- tetragonal Y2AuPt3 (P4mm), using the Y2AuAg3 cell parameters: hybrid DFT (HSE06) (remark: doubtful) density of states within about 0.2 eV of the Fermi energy 0.369 states/eV per atom
- trigonal BaTaCoO6 (P312): MACE-MPA-0 (machine-learned potential) GH 30.96 GPa, aggregate Young's modulus Y (VRH) 83.02 GPa, elastic stiffness constant C11 156.8 GPa, elastic stiffness constant C12 83.78 GPa, elastic stiffness constant C13 55.43 GPa, elastic stiffness constant C33 106.5 GPa
- monoclinic LiS8 (Cm), at 1.5 gigapascals: hybrid DFT (HSE06) calculated band gap 0.00 eV
- triclinic C18H14O2Se2 (P-1): rVV10 calculated band gap 0.61 eV
- trigonal ZnO (P3m1), ε = +2.4% along [11-20], all other strain components zero: hybrid DFT (HSE06) calculated band gap 2.34 eV; vs expt.: unstrained ZnO (hexagonal): band gap 3.3 eV (298 K, direct, approximate)
- rhombohedral CuInHf2O6 (R3): MACE-MPA-0 (machine-learned potential) GH 49.50 GPa, aggregate Young's modulus Y (VRH) 132.9 GPa, elastic stiffness constant C11 257.4 GPa, elastic stiffness constant C12 145.3 GPa, elastic stiffness constant C13 88.91 GPa, elastic stiffness constant C33 162.8 GPa
- triclinic C6H4F8N2O6 (P-1), ε_[100] = -1%, uniaxial: HSE06+D3 cell parameter a 4.968 Å, unit-cell parameter b 6.353 Å, lattice parameter c 8.990 Å, calculated density 2.102 g cm⁻³, mean NN distance 1.260 Å, minimum distance from O to its nearest neighbors 1.198 Å
- hexagonal ZrSi2 (P6422): SCAN density of states within about 0.2 eV of the Fermi energy 0.407 states/eV per atom
- CsCl-type CaHg: DFT-PBEsol compression modulus 43 GPa
- tetragonal WMo2Ni (P4/mmm): EAM (force field) lowest optical-branch frequency at the BZ center (negative for an imaginary mode) 118.5 1/cm
- triclinic C12H4I4O2S4 (P-1): r²SCAN+rVV10 lowest optical-branch frequency at the BZ center (negative for an imaginary mode) 36.31 1/cm
- Cu2CdSnS2Se2 (P1), P1 order with 50% unlike pairs: r²SCAN-L (remark: doubtful: it includes the strain energy of another functional's geometry) formation energy per atom -0.45 eV/atom
- monoclinic LiFeBr2I2 (C2), -0.75% isotropic strain within the (001) plane: rSCAN magnetic moment per atom 0.00 μB/atom
- monoclinic Ga2S3 (Cm): DFT (r2SCAN) electron band mass 0.35 m_e
- monoclinic BaTiS4 (C2/c), +2% equibiaxial strain in (100), other strain components zero: DFT (r2SCAN) mean NN distance 2.336 Å, minimum distance from S to its nearest neighbors 2.071 Å, longest center-to-vertex distance in the S coordination polyhedron 2.236 Å
- C4H5N3O2 (P1): r²SCAN+D3(BJ) electron band mass 2.65 m_e
- orthorhombic ordered In0.75Ga0.25Sb (I212121): DFT-PBEsol formation energy per atom -0.08 eV/atom
- RuPt2PdSi4 (Pm): DFT (r2SCAN) calculated density 10.05 g cm⁻³, mean NN distance 2.417 Å, cell parameter a 5.481 Å, unit-cell parameter b 3.500 Å, lattice parameter c 6.113 Å, β (conventional cell) 90.55 deg
- InGa3Al2N6 (C222), -3% biaxial strain in the (001) plane: DFT (r2SCAN) average volume per atom 11.3 Å³/atom
- tetragonal VN (I4/mmm), using the MnN cell parameters: rMS-RPBEl density of states within about 0.4 eV of the Fermi energy 0.928 states/eV per atom
- orthorhombic ordered In0.4Al0.6P0.2As0.8 (Imm2): DFT-PBEsol electron band mass 0.08 m_e
- monoclinic C12H16CdN2S8 (C2/m), -0.8% isotropic strain within the (010) plane: rVV10 electron band mass 1.46 m_e
- alpha-PbO2-type SnO2 (Pbcn), +2.4% uniaxial strain along [001], other dimensions held: DFT (r2SCAN) median ħω of optical transitions 9.193 eV, strain energy per atom 6.530 meV per atom, σ (uniaxial, tension positive) 7.758 GPa
- LaTlInAsSe4 (P2/m): PET-MAD-S 1.6 (machine-learned potential) formation energy per atom -0.86 eV/atom